1. amorphous InGaZnO4, Zn atom (bonded to 4 O at 1.87 to 2.19 Å) (the higher in coupling of 2 such), defect-free, quenched sample 2: r2SCAN with semicore states (remark: such values missed their lab check; a learned potential made the glass) quadrupole coupling C_Q of ⁶⁷Zn 34.2 MHz
2. pair of neutral F and Ne atoms in vacuum, lowest-energy state found, zero impact parameter, as a function of c.m. collision energy: scalar-relativistic MP2 (remark: not checked against measurements) distance of closest approach (at 1 eV) 1.695 Å, distance of closest approach (at 3 eV) 1.456 Å, distance of closest approach (at 10 eV) 1.194 Å, distance of closest approach (at 30 eV) 0.901 Å, distance of closest approach (at 100 eV) 0.645 Å, distance of closest approach (at 300 eV) 0.4659 Å
3. diamond cubic Si [Fd-3m], Nb on Si's site, charge 0, spin 1/2, about D2d symmetry: PBEsol on HSE06 geometries net spin on all the Nb atoms 0.67 electrons, net spin on all the Si atoms 0.33 electrons
4. uncovered (0001) face of ruthenium, surface Ru atom (bonded to 9 Ru, and to C and S of the adsorbate; 0.2 Å above the adsorbate-free surface's top heavy atom) beside reacted thiophene (rearranged), θ = 0.99 nm⁻²: RPBE ΔSCF on r2SCAN+rVV10 geometries (remark: its lab check passed, but had no case like this; other products may be lower) core-level Ru 3d5/2 binding energy (from the Fermi level, calibrated to one measured line) 279.94 eV, core-level Ru 3d5/2 binding-energy shift (relative to the substrate's own line) -0.06 eV
5. a single Cu adatom on one layer of pseudomorphic Ni on Cu(100): PBEsol (remark: the added element's arrangement is assumed) distance to the nearest Ni atom (at its lowest site) 2.35 Å, height above the clean surface's outermost atom (at its lowest site) 1.46 Å, Bader charge (at its lowest site) 0.01 e, magnitude of its Hirshfeld spin moment (at its lowest site) 0.04 μB
6. α-Al2O3 [R-3c], N on O's site, in its lowest form at each charge: r²SCAN (remark: not checked against measurements) lowest principal value of the elastic dipole (positive if it expands the crystal) (charge -1, Fermi level at the valence band top) -0.7 eV, middle principal value of the elastic dipole (positive if it expands the crystal) (charge -1, Fermi level at the valence band top) 7.3 eV, highest principal value of the elastic dipole (positive if it expands the crystal) (charge -1, Fermi level at the valence band top) 9.2 eV
7. methylated amorphous SiO2 with 2.8 Si-CH3/nm² and 1.4 OH/nm² (model of SiOCH), 3-hexyne adsorbed, 1.45 nm² of surface per supercell: r2SCAN+rVV10 (remark: one patch of a glass that a learned potential made; the slab may have a lower form) shortest distance from the molecule's C to the surface's H 2.09 Å, net Bader charge of the adsorbed molecule 0.05 e
8. the reaction Ti(CH3CH(CH3)O)3(NH2)* → Ti(CH3CH(CH3)O)2(NH2)* + CH3CH(CH3)O* on N/Ti-terminated TiN(100): optB88-vdW//rev-vdW-DF2 (remark: the same calculation in rev-vdW-DF2 missed its lab check) activation barrier from the adsorbed reactant 1.70 eV
9. amorphous HfOF2 model, reaction Hf(hfac)3* + F* → Hf vacancy + HfF(hfac)3(g) at a top Hf atom (originally bonded to 6 F), periodic surface cell, 1.39 nm² in area: ωB97M-V//r2SCAN+rVV10 (remark: not checked against measurements; a state may be metastable; crowded by its periodic images; one site of one small amorphous model) desorption energy of the etch product 3.12 eV
10. the reaction Ni(CO)4* → Ni(CO)3* + CO* on Ni/Si-terminated NiSi(111) precovered with 2.6 Si per nm², 1.16 nm² cell: RPBE//rev-vdW-DF2 (remark: only an estimate, as no saddle converged; it binds differently on the clean surface; the clean surface's value is doubtful) energy of the transition state less that on the clean surface, both relative to the gas 0.63 eV
11. cyclo-CCHCHCHCH_ads at the Mo(321) surface: rev-vdW-DF2 (remark: this method missed its lab check) formation energy (against CH4(g) and H2(g)) 3.59 eV
12. freestanding (112)-oriented tetragonal HfO2 (P42/nmc) thin film with a thickness of 8 cation layers, 3 adsorbed H2O per face per 36 Å² surface unit cell, indices based on a 3.6 × 3.6 × 5.2 Å unit cell: LDA on r2SCAN+rVV10 geometries (remark: not checked against measurements) energy of the crystal that it was cut from relative to the bulk monoclinic (P21/c) phase 114.6 meV per cation